First-principles data

Calculations on electron carriers in CuNdOTe (P4/nmm) with r2SCAN+SOC yield a Seebeck coefficient at 600 K and a carrier concentration of 1e+18 cm⁻³ of -707 μV/K, a Seebeck coefficient at 600 K and a carrier concentration of 1e+19 cm⁻³ of -509 μV/K, a Seebeck coefficient at 600 K and a carrier concentration of 1e+20 cm⁻³ of -312 μV/K and a Seebeck coefficient at 600 K and a carrier concentration of 1e+21 cm⁻³ of -130 μV/K.